Crystal & Case & Theory & Remark & Bond dissociation enthalpy at 298 K [kJ/mol] \\
\hline
gas-phase reaction Zn(hfac)2 → Zn(hfac) + hfac & hfac: hexafluoroacetylacetonato & ωB97M(2)//PBE0-D3(BJ) & not checked against measurements & 440.2 \\
gas-phase reaction Hf(MeCp)(OEt)3 → Hf(MeCp)(OEt)2 + OEt & - & ωB97M(2)//PBE0-D3(BJ) & not checked against measurements & 471.3 \\